Calculated properties

Formula, Space group, Case, Theory, Result
low-temperature orthorhombic NaCN, Pmmn, "(001) surface, 4.9 Å film", HSE06 hybrid DFT, calculated minimum direct energy gap 6.752 eV
CoNi2Al3, P4/mmm, -, DFT (PBEsol), a 2.844 angstrom; lattice parameter c 17.17 angstrom